First-principles data

GGA-PBE predicts that GeSi2 [No. 119] has an orientationally averaged effective hole mass (harmonic average) of 0.170 m₀.